Calculated properties

monoclinic Y2C3N6 in C2/m, No. 12, -4.5% biaxial strain in the (001) plane, other dimensions held
functional: r²SCAN
strain energy: 36.57 meV atom⁻¹
average in-plane normal stress (+ tensile, − compressive): -11.26 GPa